First-principles data

* wurtzite aluminium nitride (P63mc), calcium at the aluminum position adjacent to silicon at the aluminum position, charge +1, spin 1/2, about C1 symmetry, nucleus: Al with 4 N at 1.86 to 1.94 Å, 1.94 Å from the atom with the most spin: r²SCAN on HSE06 geometries quadrupole coupling constant C_Q(²⁷Al) 8.52 MHz, atomic spin population (Voronoi partitioning) -0.003 electrons
* α-aluminum(III) oxide (R-3c), fluorine at the oxygen position adjacent to nitrogen at the oxygen position, charge +1, spin 1/2, about C1 symmetry, nucleus: Al with 4 O at 1.78 to 1.94 Å and 1 N at 1.88 Å, 1.88 Å from the atom with the most spin: PBEsol on HSE06 geometries quadrupole coupling constant C_Q(²⁷Al) 7.71 MHz, atomic spin population (Voronoi partitioning) 0.000 electrons
* 4H-carborundum, aluminum at the silicon position adjacent to vanadium at the silicon position, 4H polytype, charge -1, spin 1/2, on the hexagonal site of Si and the quasi-cubic site of Si, about Cs symmetry, nucleus: Al with 4 C at 1.97 to 2.00 Å, part of the defect, 3.09 Å from the atom with the most spin: r²SCAN on HSE06 geometries quadrupole coupling constant C_Q(²⁷Al) 3.05 MHz, atomic spin population (Voronoi partitioning) -0.003 electrons
* ordered Hf0.5Zr0.5O2 (Pc), aluminum at the hafnium position adjacent to aluminum at the hafnium position, polar orthorhombic phase, Hf and Zr in alternate (001) planes, charge -1, spin 1/2, about C1 symmetry, nucleus: Al with 5 O at 1.86 to 2.21 Å, part of the defect, 2.75 Å from the atom with the most spin: PBEsol on HSE06 geometries (remark: this charge is never the stable one) quadrupole coupling constant C_Q(²⁷Al) 6.57 MHz, atomic spin population (Voronoi partitioning) -0.001 electrons
* m-hafnium(IV) oxide, aluminum at the hafnium position adjacent to yttrium at the hafnium position, charge -1, spin 1/2, about C1 symmetry, nucleus: Al with 6 O at 1.85 to 2.16 Å, part of the defect, 1.88 Å from the atom with the most spin: PBEsol on HSE06 geometries (remark: this charge is never the stable one) quadrupole coupling constant C_Q(²⁷Al) -3.56 MHz, atomic spin population (Voronoi partitioning) -0.004 electrons
* bixbyite diindium trioxide (Ia-3), aluminum at the indium position adjacent to molybdenum at the indium position, charge +1, spin 1, on the In site with 6 O at a mean 2.18 Å and the In site with 6 O at a mean 2.19 Å, about C1 symmetry, nucleus: Al with 6 O at 1.94 to 2.15 Å, part of the defect, 3.3 Å from the atom with the most spin: DD-PBE0 on HSE06 geometries quadrupole coupling constant C_Q(²⁷Al) 4.92 MHz, atomic spin population (Voronoi partitioning) 0.006 electrons
* h-boron nitride, aluminum at the boron position adjacent to silicon at the boron position, at the measured lattice, charge 0, spin 1/2, about C1 symmetry, nucleus: Al with 4 N at 1.75 to 2.07 Å, part of the defect, 2.78 Å from the atom with the most spin: r²SCAN on HSE06 geometries quadrupole coupling constant C_Q(²⁷Al) 17.7 MHz, atomic spin population (Voronoi partitioning) 0.002 electrons